DFT results

When NbMoS4 in P-3m1, #164 is calculated with r2SCAN+D3(BJ), the unit-cell parameter a is 3.250 Å and the lattice constant c is 24.43 Å. When substitutional Mg on the Al site (site 2 of 4) in Al7P3As4 in C2, #5 (1/14 substitution) is calculated with DFT-PBE, the ΔE_sub is 1.03 eV. When the CsCl-type RbBr (110) surface (film thickness 14.4 Å) is calculated with DFT-PBEsol, the surface energy is 0.17 J/m^2. When a neutral Si-on-Co antisite in CoNiSi4 in R-3m, #166 (pure-element reservoirs, 24-atom supercell) is calculated with DFT-r2SCAN, the defect formation energy is 3.91 eV. When Co5O8 in F-43m, #216 is calculated with DFT-PBEsol (remark: doubtful), the electronic DOS in a window of about ±0.4 eV centered on the Fermi energy is 0.664 states/eV per atom and the spin polarization ratio near the Fermi energy is -53.46 %. When Si4C3Ge in Cm, #8 is calculated with DFT-PBEsol, the smallest interatomic separation is 1.894 Å. We ran DFT-PBE on the chalcopyrite LiInTe2 (110) surface in I-42d, #122 (film thickness 11.5 Å) and found that its mean NN distance is 2.758 Å, its height difference between the highest and lowest nuclei in the film is 9.992 Å and its smallest interatomic separation is 2.674 Å. When SnSi3C4 in P-43m, #215 is calculated with DFT-PBE, the hole effective mass (harmonic mean over directions) is 0.605 m₀, the Voigt–Reuss–Hill shear modulus is 146.8 GPa, the VRH-averaged elastic modulus E is 348.8 GPa, the highest Gamma-point phonon wavenumber of the calculated cell is 771.7 cm⁻¹, the SiC–SnC mixing energy (F-43m endmembers as reference) is 97.88 meV atom⁻¹ and the Poisson's ratio (Voigt–Reuss–Hill average) is 0.188. We ran DFT-PBE on a two-dimensional structure of InGaSe2 in R3m, #160 (3L) (remark: doubtful) and found that its valence band maximum below the vacuum level is 5.66 eV. When vacancy-ordered double perovskite Rb2SnBr6 in Fm-3m, #225 is calculated with DFT-r2SCAN, the enthalpy of formation is -1.52 eV per atom. When SnPt3S2Se6 in P3m1 is calculated with DFT (LDA), the electronic DOS in a window of about ±0.4 eV centered on the Fermi energy is 0.167 states/eV per atom. When Si2GeO6 in C2, #5 is calculated with DFT-PBE, the GeO2–SiO2 mixing energy (P3221 endmembers as reference) is 11.64 meV atom⁻¹. We ran DFT-PBE on LaAg2Mg in Fm-3m, #225 and found that its electronic DOS in a window of about ±0.4 eV centered on the Fermi energy is 0.740 states/eV per atom. When Li4SnGe3N4O4 in P1 is calculated with DFT-PBEsol, the cell volume per atom is 11.4 Å³ per atom. We ran SevenNet-l3i5 (machine-learned potential) on Hf2GeSiO8 in I-4, #82 and found that its cell volume per atom is 10.2 Å³ per atom. When the CsNbF6 (11-20) surface in R-3, #148 (film thickness 12.0 Å) is calculated with DFT-PBEsol, the surface energy is 0.07 J/m^2. When Na2AgSn in P63/mmc, #194 is calculated with WC, the electronic DOS in a window of about ±0.2 eV centered on the Fermi energy is 0.568 states/eV per atom. We ran DFT-PBEsol on a neutral vacant O site (1-fold site) in tetragonal PbVO3 (pure-element reservoirs, 30-atom supercell) and found that its defect formation energy is 4.52 eV. We ran DFT-PBEsol on the rocksalt VC (001) surface (film thickness 4.2 Å) (remark: doubtful: it includes the strain energy of another functional's geometry) and found that its surface energy is 1.71 J/m^2. Experimentally, VC (Fm-3m) has a mean surface energy of 1.35 J/m². We ran DFT-r2SCAN on the (010) surface of InBr in Cmcm (12.1 Å film) and found that its EA is 3.06 eV. When Mg3ZnS2O2 in Cmmm, #65 is calculated with BLYP+D3, the hole effective mass (harmonic mean over directions) is 1.354 m₀, the Voigt–Reuss–Hill shear modulus is 56.76 GPa, the VRH-averaged elastic modulus E is 137.9 GPa, the highest Gamma-point phonon wavenumber of the calculated cell is 480.8 cm⁻¹, the Poisson's ratio (Voigt–Reuss–Hill average) is 0.215 and the aggregate compressional wave velocity VP is 6.789 km/s. We ran AM05 on the Cr2TiS4 (001) surface in C2/m, #12 (film thickness 15.8 Å) (remark: doubtful: it includes the strain energy of another functional's geometry) and found that its surface energy is 0.37 J/m^2. We ran DFT-HSE06 on a two-dimensional structure of MgSnGe4O6 and found that its calculated band-gap energy is 3.45 eV. When Si2COS in Cc, #9 is calculated with DFT-PBE, the enthalpy of formation is -0.80 eV per atom. When a neutral Ga-on-P antisite (site 2 of 2) in Ga2PAs in R3m, #160 (32 atoms/cell) is calculated with rSCAN, the net spin magnetic moment per cell is 0.084 μ_B and the largest on-site spin moment is 0.010 μ_B. When neutral O at an interstitial site in face-centered cubic Rh (pure-element reservoirs, 27-atom supercell) is calculated with DFT-r2SCAN, the defect formation energy is 1.60 eV. When Al5PAs4 in R3m, #160 is calculated with HSEsol, the calculated direct gap Eg,dir is 2.660 eV. We ran DFT-HSE06 on the (010) surface of GeSi2N4 in P21/m (5.9 Å film) and found that its valence band maximum below the vacuum level is 7.02 eV. We ran DFT (LDA) on a (111) film of Cs2GeCl6 (about 11 Å thick, with Li for the outermost Cs) and found that its mean NN distance is 2.426 Å, its height difference Δz between the highest and lowest atoms is 8.364 Å and its separation between a replacement atom and the closest atom in the rest of the thin film is 2.386 Å. When Ga substituting for Pt (site 2 of 4) in Pt4Ni4Ge3Si5 in Pm (25% Ga) is calculated with DFT-PBE, the electronic DOS in a window of about ±0.4 eV centered on the Fermi energy is 0.344 states/eV per atom. We ran DFT-PBE on the VNbC2 (10-10) surface in R-3m, #166 (film thickness 5.3 Å) and found that its surface energy is 3.10 J/m^2. We ran PBE+D3(BJ) on CdI2-type MgBr2 in P-3m1, #164 and found that its unit-cell parameter a is 3.814 Å, its lattice constant c is 6.263 Å, its density ρ is 3.875 g/cc, its mean NN distance is 2.670 Å and its average nearest-neighbor distance around Br (CN = 3) is 2.670 Å. Experimentally, MgBr2 (P-3m1) has a = 3.841 Å (CdI2 type) and a density of 3.72 g/cm³ (given as specific gravity).